Relaxed structures from a DFT study of CNH2 adsorbed on Mo/Si-terminated tetragonal MoSi2(110)

They can include metastable forms and reference structures, such as a clean host or a free molecule. Learned potentials proposed many of the starting structures, and made any amorphous part.

A slab (CH2Mo28NSi56), relaxed in rev-vdW-DF2 with the first 42 atoms held:
88
Lattice="12.0174 0 0 -6.0044 10.4182 0 0 0 22.5" pbc="T T F"
Si 10.746 0.245 6
Mo 8.155 0.744 6
Si 5.564 1.243 6
Si 3.021 1.733 6
Mo 0.43 2.232 6
Si 9.857 2.732 6
Si 7.314 3.222 6
Mo 4.723 3.721 6
Si 2.132 4.22 6
Si -0.411 4.71 6
Mo -3.002 5.209 6
Si 6.424 5.708 6
Si 3.881 6.198 6
Mo 1.29 6.697 6
Si -1.301 7.197 6
Si -3.844 7.686 6
Mo 5.583 8.186 6
Si 2.992 8.685 6
Si 0.449 9.175 6
Mo -2.142 9.674 6
Si -4.733 10.173 6
Mo 0 0 8.274
Si 9.426 0.499 8.274
Si 6.884 0.989 8.274
Mo 4.293 1.488 8.274
Si 1.702 1.988 8.274
Si -0.841 2.477 8.274
Mo 8.585 2.977 8.274
Si 5.994 3.476 8.274
Si 3.451 3.966 8.274
Mo 0.86 4.465 8.274
Si -1.731 4.964 8.274
Si 7.744 5.454 8.274
Mo 5.153 5.953 8.274
Si 2.562 6.452 8.274
Si 0.019 6.942 8.274
Mo -2.572 7.441 8.274
Si 6.854 7.941 8.274
Si 4.312 8.431 8.274
Mo 1.721 8.93 8.274
Si -0.871 9.429 8.274
Si -3.413 9.919 8.274
Mo 8.15 0.747 10.511
Mo 0.434 2.231 10.545
Mo 4.723 3.722 10.535
Mo -2.995 5.205 10.512
Mo 1.293 6.696 10.52
Mo 5.583 8.186 10.503
Mo -2.138 9.675 10.53
Si 10.734 0.238 10.557
Si 5.573 1.243 10.565
Si 3.019 1.727 10.569
Si 9.859 2.727 10.577
Si 7.308 3.226 10.57
Si 2.132 4.221 10.59
Si -0.407 4.708 10.582
Si 6.435 5.714 10.556
Si 3.884 6.219 10.557
Si -1.296 7.196 10.557
Si -3.841 7.675 10.563
Si 2.986 8.694 10.566
Si 0.442 9.174 10.572
Si -4.736 10.151 10.564
Mo 8.574 2.981 12.711
Mo 5.189 5.992 12.703
Mo -2.556 7.426 12.71
Mo 1.701 8.938 12.718
Mo 5.963 10.377 12.708
Si 9.381 0.516 12.821
Si 6.871 0.987 12.825
Mo 4.243 1.492 12.752
Si 1.545 1.788 12.786
Si 3.524 4.226 12.773
Mo 0.892 4.473 12.767
Si -1.743 4.961 12.812
Si 7.765 5.443 12.817
Si 0.023 6.909 12.805
Si 6.852 7.968 12.814
Si 4.303 8.406 12.807
Si -0.899 9.467 12.849
Si -3.398 9.856 12.85
Si -0.867 2.452 12.895
Si 5.989 3.505 12.862
Si 2.529 6.51 12.856
C 2.71 2.872 13.732
N 3.43 2.244 14.812
H 2.884 1.607 15.4
H 4.011 2.874 15.373

A slab (CH2Mo28NSi56), relaxed in rev-vdW-DF2 with the first 42 atoms held:
88
Lattice="12.0174 0 0 -6.0044 10.4182 0 0 0 22.5" pbc="T T F"
Si 10.746 0.245 6
Mo 8.155 0.744 6
Si 5.564 1.243 6
Si 3.021 1.733 6
Mo 0.43 2.232 6
Si 9.857 2.732 6
Si 7.314 3.222 6
Mo 4.723 3.721 6
Si 2.132 4.22 6
Si -0.411 4.71 6
Mo -3.002 5.209 6
Si 6.424 5.708 6
Si 3.881 6.198 6
Mo 1.29 6.697 6
Si -1.301 7.197 6
Si -3.844 7.686 6
Mo 5.583 8.186 6
Si 2.992 8.685 6
Si 0.449 9.175 6
Mo -2.142 9.674 6
Si -4.733 10.173 6
Mo 0 0 8.274
Si 9.426 0.499 8.274
Si 6.884 0.989 8.274
Mo 4.293 1.488 8.274
Si 1.702 1.988 8.274
Si -0.841 2.477 8.274
Mo 8.585 2.977 8.274
Si 5.994 3.476 8.274
Si 3.451 3.966 8.274
Mo 0.86 4.465 8.274
Si -1.731 4.964 8.274
Si 7.744 5.454 8.274
Mo 5.153 5.953 8.274
Si 2.562 6.452 8.274
Si 0.019 6.942 8.274
Mo -2.572 7.441 8.274
Si 6.854 7.941 8.274
Si 4.312 8.431 8.274
Mo 1.721 8.93 8.274
Si -0.871 9.429 8.274
Si -3.413 9.919 8.274
Mo 8.155 0.745 10.515
Mo 0.432 2.232 10.518
Mo 4.721 3.719 10.523
Si -0.396 4.701 10.537
Si 6.409 5.707 10.536
Mo 1.287 6.698 10.519
Mo 5.587 8.187 10.515
Mo -2.141 9.683 10.505
Si 10.74 0.245 10.572
Si 5.569 1.239 10.573
Si 3.021 1.731 10.569
Si 9.866 2.719 10.579
Si 7.299 3.214 10.579
Si 2.139 4.219 10.571
Mo 9.012 5.196 10.566
Si 3.876 6.202 10.568
Si -1.301 7.206 10.582
Si -3.84 7.695 10.582
Si 2.994 8.683 10.562
Si 0.446 9.175 10.557
Si -4.732 10.174 10.562
Mo 12.015 0.001 12.715
Mo 4.29 1.474 12.718
Mo 0.87 4.466 12.714
Mo 5.149 5.964 12.712
Mo -2.566 7.477 12.74
Mo 1.721 8.932 12.706
Si 9.386 0.5 12.828
Si 6.923 0.977 12.834
Si 1.676 1.992 12.831
Si -0.793 2.462 12.847
Mo 8.581 2.953 12.771
Si 3.488 3.964 12.848
Si -1.593 5 12.804
Si 7.63 5.532 12.805
Si 2.535 6.456 12.828
Si 4.334 8.434 12.814
Si -0.891 9.431 12.797
Si -3.396 9.911 12.796
Si 5.941 3.472 12.854
Si 0.062 6.964 12.86
Si 6.816 7.971 12.856
C 8.95 4.855 13.94
N 8.761 3.853 14.929
H 9.581 3.61 15.492
H 7.913 3.929 15.499

A slab (CH2Mo28NSi56), relaxed in rev-vdW-DF2 with the first 42 atoms held:
88
Lattice="12.0174 0 0 -6.0044 10.4182 0 0 0 22.5" pbc="T T F"
Si 10.746 0.245 6
Mo 8.155 0.744 6
Si 5.564 1.243 6
Si 3.021 1.733 6
Mo 0.43 2.232 6
Si 9.857 2.732 6
Si 7.314 3.222 6
Mo 4.723 3.721 6
Si 2.132 4.22 6
Si -0.411 4.71 6
Mo -3.002 5.209 6
Si 6.424 5.708 6
Si 3.881 6.198 6
Mo 1.29 6.697 6
Si -1.301 7.197 6
Si -3.844 7.686 6
Mo 5.583 8.186 6
Si 2.992 8.685 6
Si 0.449 9.175 6
Mo -2.142 9.674 6
Si -4.733 10.173 6
Mo 0 0 8.274
Si 9.426 0.499 8.274
Si 6.884 0.989 8.274
Mo 4.293 1.488 8.274
Si 1.702 1.988 8.274
Si -0.841 2.477 8.274
Mo 8.585 2.977 8.274
Si 5.994 3.476 8.274
Si 3.451 3.966 8.274
Mo 0.86 4.465 8.274
Si -1.731 4.964 8.274
Si 7.744 5.454 8.274
Mo 5.153 5.953 8.274
Si 2.562 6.452 8.274
Si 0.019 6.942 8.274
Mo -2.572 7.441 8.274
Si 6.854 7.941 8.274
Si 4.312 8.431 8.274
Mo 1.721 8.93 8.274
Si -0.871 9.429 8.274
Si -3.413 9.919 8.274
Mo 8.156 0.739 10.521
Si 3.036 1.731 10.537
Si 9.841 2.736 10.537
Mo 4.722 3.725 10.523
Mo -3.002 5.212 10.518
Mo 1.292 6.706 10.501
Mo 5.582 8.176 10.502
Mo -2.143 9.671 10.517
Si 10.744 0.238 10.581
Si 5.57 1.241 10.569
Mo 0.431 2.235 10.562
Si 7.307 3.223 10.569
Si 2.135 4.227 10.582
Si -0.412 4.719 10.582
Si 6.426 5.71 10.571
Si 3.877 6.201 10.566
Si -1.297 7.195 10.565
Si -3.846 7.688 10.565
Si 2.996 8.683 10.565
Si 0.448 9.174 10.569
Si -4.733 10.165 10.582
Mo 0 0.002 12.738
Mo 4.304 1.483 12.713
Mo 8.573 2.977 12.713
Mo 0.859 4.459 12.743
Mo 5.153 5.975 12.716
Mo -2.571 7.441 12.712
Mo 1.72 8.907 12.715
Si 6.919 0.978 12.838
Si 1.811 1.956 12.809
Si -0.956 2.484 12.808
Si 5.956 3.485 12.843
Si 7.771 5.45 12.828
Si 2.525 6.436 12.802
Si 0.047 6.916 12.8
Si 6.828 7.968 12.8
Si 4.347 8.447 12.801
Si -0.897 9.43 12.823
Si 9.383 0.492 12.861
Si 3.497 3.966 12.859
Si -1.777 4.972 12.853
Si -3.371 9.907 12.855
C 0.446 2.322 14.026
N 0.484 2.532 15.4
H 1.279 2.157 15.916
H -0.396 2.481 15.912

A slab (CH2Mo28NSi56), relaxed in rev-vdW-DF2 with the first 42 atoms held:
88
Lattice="12.0174 0 0 -6.0044 10.4182 0 0 0 22.5" pbc="T T F"
Si 10.746 0.245 6
Mo 8.155 0.744 6
Si 5.564 1.243 6
Si 3.021 1.733 6
Mo 0.43 2.232 6
Si 9.857 2.732 6
Si 7.314 3.222 6
Mo 4.723 3.721 6
Si 2.132 4.22 6
Si -0.411 4.71 6
Mo -3.002 5.209 6
Si 6.424 5.708 6
Si 3.881 6.198 6
Mo 1.29 6.697 6
Si -1.301 7.197 6
Si -3.844 7.686 6
Mo 5.583 8.186 6
Si 2.992 8.685 6
Si 0.449 9.175 6
Mo -2.142 9.674 6
Si -4.733 10.173 6
Mo 0 0 8.274
Si 9.426 0.499 8.274
Si 6.884 0.989 8.274
Mo 4.293 1.488 8.274
Si 1.702 1.988 8.274
Si -0.841 2.477 8.274
Mo 8.585 2.977 8.274
Si 5.994 3.476 8.274
Si 3.451 3.966 8.274
Mo 0.86 4.465 8.274
Si -1.731 4.964 8.274
Si 7.744 5.454 8.274
Mo 5.153 5.953 8.274
Si 2.562 6.452 8.274
Si 0.019 6.942 8.274
Mo -2.572 7.441 8.274
Si 6.854 7.941 8.274
Si 4.312 8.431 8.274
Mo 1.721 8.93 8.274
Si -0.871 9.429 8.274
Si -3.413 9.919 8.274
Mo 8.157 0.746 10.522
Mo 0.429 2.233 10.518
Mo 4.723 3.72 10.515
Mo 9.014 5.2 10.504
Mo 1.286 6.696 10.515
Mo 5.587 8.186 10.519
Si 0.464 9.176 10.537
Si -4.747 10.182 10.537
Si 10.739 0.246 10.571
Si 5.579 1.252 10.578
Si 3.012 1.747 10.577
Si 9.857 2.733 10.569
Si 7.308 3.226 10.573
Si 2.138 4.22 10.571
Si -0.412 4.709 10.562
Si 6.428 5.708 10.557
Si 3.88 6.2 10.562
Si -1.304 7.189 10.582
Si -3.842 7.678 10.582
Si 2.997 8.681 10.568
Mo -2.139 9.687 10.567
Mo 12.009 -0.001 12.714
Mo 8.589 2.991 12.717
Mo 0.862 4.465 12.715
Mo 5.153 5.952 12.706
Mo -2.578 7.405 12.74
Mo 1.725 8.919 12.712
Si 9.39 0.501 12.848
Mo 4.298 1.516 12.768
Si 1.653 2.004 12.844
Si -0.816 2.474 12.831
Si 5.956 3.489 12.834
Si 3.491 3.967 12.828
Si -1.748 4.972 12.796
Si 7.764 5.452 12.797
Si 2.54 6.449 12.814
Si 4.338 8.428 12.828
Si -0.758 9.352 12.809
Si -3.55 9.883 12.807
Si 6.938 0.993 12.852
Si 0.057 6.913 12.855
Si 6.813 7.92 12.859
C -2.075 10.04 13.943
N 4.12 0.633 14.924
H 4.969 0.569 15.491
H 3.302 0.886 15.486
